DFT results

When a (11-20)-oriented hexagonal BeLiSb surface [#186] is calculated with r²SCAN+rVV10, the surface formation energy is 0.83 J/m2.
When a (310)-oriented orthorhombic Os3Nd2SrSi9 surface [#42] is calculated with DFT (r2SCAN), the surface formation energy is 1.38 J/m2.
When a (112)-oriented orthorhombic ordered SnTe0.5Se0.5 surface [#26] is calculated with DFT (r2SCAN), the surface formation energy is 0.25 J/m2.
When a (010)-oriented monoclinic BeZnCd2Te4 surface [#7] is calculated with DFT (PBEsol), the surface formation energy is 0.28 J/m2.
When the (01-13) surface of La4O4TeSe [P-3m1] is calculated with DFT (r2SCAN), the surface formation energy is 0.66 J/m2.
We ran r²SCAN+rVV10 on the (10-14) surface of RePt3 [R-3m] and found that its surface formation energy is 2.33 J/m2.
When the (201) surface of Zr5Ge4 [P41212] is calculated with DFT (r2SCAN), the surface formation energy is 1.81 J/m2.
When a (104)-oriented triclinic Zr5Ca3O13 surface [#2] is calculated with DFT (r2SCAN), the surface formation energy is 0.97 J/m2.
We ran DFT (r2SCAN) on the (110) face of tetragonal NaBiTi2O6 (NBT) [#107] and found that its surface formation energy is 0.91 J/m2.
When a (10-11)-oriented hexagonal BeBaSi surface [#194] is calculated with r²SCAN+rVV10, the surface formation energy is 0.89 J/m2.
We ran DFT (r2SCAN) on a (110)-oriented tetragonal Ta2LaNaO7 surface [#91] and found that its surface formation energy is 1.15 J/m2.
When the (110) face of triclinic MgMoO4 (magnesium molybdate) [#2] is calculated with DFT (r2SCAN), the surface formation energy is 0.41 J/m2.
When the (11-20) surface of CaLa2SnO6 [R-3] is calculated with DFT (r2SCAN), the surface formation energy is 1.03 J/m2.
When a (131)-oriented orthorhombic IrMnB surface [#63] is calculated with DFT (r2SCAN), the surface formation energy is 2.19 J/m2.
We ran r²SCAN+rVV10 on a (110)-oriented tetragonal PtPdS2 surface [#84] and found that its surface formation energy is 1.31 J/m2.
When the (100) surface of BaTcO3 [Pm-3m] is calculated with DFT (r2SCAN), the surface formation energy is 1.29 J/m2.
We ran DFT (r2SCAN) on a (12-1)-oriented monoclinic ordered CuIn0.5Al0.5O2 surface [#13] and found that its surface formation energy is 0.83 J/m2.
When a (001)-oriented monoclinic LiSn2O6H3 surface [#8] is calculated with r²SCAN+rVV10 (remark: may be polar), the surface formation energy is 1.18 J/m2.
When the (100) surface of TiZnSb2 [I-42d] is calculated with r²SCAN+rVV10, the surface formation energy is 0.40 J/m2.
When a (130)-oriented orthorhombic ZrAgCsS3 surface [#63] is calculated with r²SCAN+rVV10, the surface formation energy is 0.47 J/m2.
When a (111)-oriented orthorhombic Ca8Ga12O27 surface [#38] is calculated with DFT (r2SCAN), the surface formation energy is 1.06 J/m2.
When the (100) surface of half-Heusler ZrPdGe [F-43m] is calculated with r²SCAN+rVV10, the surface formation energy is 2.00 J/m2.
We ran DFT (r2SCAN) on a (221)-oriented orthorhombic AlTi2Hf surface [#63] and found that its surface formation energy is 1.96 J/m2.
When a (01-15)-oriented rhombohedral OsW3Zr2 surface [#166] is calculated with DFT (r2SCAN), the surface formation energy is 3.06 J/m2.